First-principles data

C1 La1 O1 (space group #12), hole transport by HSE06 with spin–orbit coupling -> (PF/τ)_max (300 K) 12 ×10¹⁰ W/(m K² s), (PF/τ)_max (600 K) 27 ×10¹⁰ W/(m K² s), (PF/τ)_max (900 K) 39 ×10¹⁰ W/(m K² s)
Bi3AsS6 (space group P21/m) by r2SCAN+rVV10 (remark: has imaginary modes) -> lowest phonon frequency ω_min (imaginary shown as negative) -67 1/cm, phonon cut-off frequency ν_max 366 1/cm, highest long-wavelength LO phonon frequency ωLO 366 1/cm
Fe3Ge2O8 (space group P21/c) by r2SCAN+U -> per-axis rms displacement of Fe atoms from equilibrium at 0 K 0.040 Å, per-axis rms displacement of Ge atoms from equilibrium at 0 K 0.034 Å, per-axis rms displacement of O atoms from equilibrium at 0 K 0.055 Å
As2 Ba1 Ca2 (space group #164), temp. 600 K by r2SCAN+rVV10 -> percentage ratio of third-order to harmonic forces under classical thermal sampling 26, 100 × τ_4ph⁻¹/τ_total⁻¹ for heat-carrying modes 13, 100 × κC/(κP + κC) 5
Ga2 Se1 Te3 Zn1 (space group #1), mobile electrons by HSE06 with spin–orbit coupling -> Seebeck coefficient (1e+18 cm⁻³ doping, 300 K) -312 uV/K, Seebeck coefficient (1e+19 cm⁻³ doping, 300 K) -135 uV/K, Seebeck coefficient (1e+20 cm⁻³ doping, 300 K) -66 uV/K
C4 Ca1 Co3 O12 (space group #1) by r2SCAN+U and HSE06 -> maximum thickness-shear-mode (TSM) coupling coefficient k² 4.7 %, highest transverse thin-film piezoelectric coefficient e31,f 0.72 C m⁻², max. energy harvesting FoM 6.4 GPa
S1 Se1 Sn2 (space group #31), mobile electrons by r2SCAN with spin–orbit coupling (remark: The undoped crystal's own electrons and holes change the coefficient by 10 μV/K or more up to 10¹⁸ per cm³ at 900 K, and the second set's often at heavier doping and lower temperature too. Those values hang on the gap, and on giving electrons and holes the same relaxation time. r2SCAN usually makes a gap too narrow. HSE06 gives these bands a gap of 1.01 eV) -> (PF/τ)_max (300 K) 16 ×10¹⁰ W/(m K² s), (PF/τ)_max (600 K) 46 ×10¹⁰ W/(m K² s), (PF/τ)_max (900 K) 82 ×10¹⁰ W/(m K² s)
La1 P3 Sr3 (space group #198), temp. 600 K by r2SCAN+rVV10 -> frequency below which phonons contribute 50% of κL in 100 nm grains 44 1/cm, frequency below which phonons contribute 90% of κL in 100 nm grains 118 1/cm
Ca2 P2 Se6 (space group #148) by r2SCAN+rVV10 -> per-axis rms displacement of Ca atoms from equilibrium at 298 K 0.138 Å, per-axis rms displacement of P atoms from equilibrium at 298 K 0.109 Å, per-axis rms displacement of Se atoms from equilibrium at 298 K 0.129 Å
Al8 C7 Zr1 (space group #166) by HSE06 with spin–orbit coupling -> equilibrium electron-hole pair density of the undoped crystal at 300 K 2.2e+17 per cm³, equilibrium electron-hole pair density of the undoped crystal at 600 K 1.1e+19 per cm³, equilibrium electron-hole pair density of the undoped crystal at 900 K 4.6e+19 per cm³
KPb2Br5 (space group I4/mcm), holes by HSE06 with spin–orbit coupling -> Seebeck coefficient (1e+18 cm⁻³ doping, 300 K) 707 uV/K, Seebeck coefficient (1e+19 cm⁻³ doping, 300 K) 509 uV/K, Seebeck coefficient (1e+20 cm⁻³ doping, 300 K) 312 uV/K, Seebeck coefficient (1e+21 cm⁻³ doping, 300 K) 127 uV/K
As1 Ca1 F1 Mg1 O4 (space group #15), hole transport by HSE06 with spin–orbit coupling (remark: The holes are so heavy that they may hop rather than move in bands, which the calculation assumes) -> Seebeck coefficient (1e+18 cm⁻³ doping, 600 K) 847 uV/K, Seebeck coefficient (1e+19 cm⁻³ doping, 600 K) 649 uV/K, Seebeck coefficient (1e+20 cm⁻³ doping, 600 K) 451 uV/K, Seebeck coefficient (1e+21 cm⁻³ doping, 600 K) 260 uV/K